DFT results

HSE12 predicts that the (10-10) surface of Mg2Ga (R32) (6.2 Å film) has a theoretical band gap Eg of 0.0 eV. HSE06 predicts that a Mg₂NiAg(110) slab (Fm3̄m) (8.9 Å slab) has a theoretical band gap Eg of 0.0 eV. HSE06 predicts that IrRhPd (P-3m1) has a theoretical band gap Eg of 0.0 eV. LDA gives a CsNaMgO₂(001) slab (C2/c) (9.7 Å slab) a theoretical band gap Eg of 1.6 eV.